Simulation summary

compound  space group  system  theory  result
Ba2O(N3)F  C2/c, monoclinic  -  r²SCAN+rVV10  bulk modulus 40 GPa
Ba3HgTe3  P4/nmm  neutral Te vacancy  r²SCAN+rVV10  net magnetic moment of the vacancy supercell relative to the pristine supercell 0.09 μB